First-principles data

Calculations on In1 O6 Y3 [Ia3̄] with r2SCAN+rVV10 yield a V/N of 14 Å³/atom. With hybrid DFT (HSE06), we obtain for Cu18 Hg1 P18 Sr17 [P3̄m1] a V/N of 21 Å³/atom. Calculations on Li1 Ni1 Sb2 [P3̄m1] with DFT (r2SCAN) yield a V/N of 20 Å³/atom. With DFT (r2SCAN), we obtain for CoSn3 [Cmce] a V/N of 21 Å³/atom.